Crystal  Space group  Functional  V/N [A^3/atom]
Ni3C  R-3c  r2SCAN  9.6